Computed values

crystal & case & functional & remark & reaction energy (from the separated reactants to the adsorbed products) [eV] \\
\hline
bare W(110) surface & reaction [S]* + Hf(OtBu)4 → OtBu* + [S]Hf(OtBu)3* (Hf(OtBu)4 = tetrakis(tert-butoxo)hafnium) at a full inhibitor layer of butanethiol (bound by BuSH → C4H9* + S* + ½ H2; 2.7 per nm²), less one molecule per cell,, 1.48 nm² cell & r2SCAN+rVV10 & not checked against measurements & -0.49 \\